DFT results

Formula; Symmetry; Method; Density of states within about 0.4 eV of the Fermi energy [states/eV per atom]
GaTi₈C₄; I4/m, No. 87; DFT-LDA; 0.622